Computed values

crystal; symmetry; theory; n-type Fermi surface complexity factor N_v*K* from HSE06; HSE06 electron effective mass along the lightest direction [m₀]; HSE06 minimum direct CB1–CB2 splitting near the CBM [eV]; assured electron complexity factor (HSE06); assured HSE06 electron DOS effective mass [m₀]; minimum direct CB1–CB2 splitting near the CBM (HSE06, up to 5 eV) [eV]
ZnGaPS; R3m, #160; HSE06; 13.7; 0.26; 0.17; 2.1; 0.48; 0.17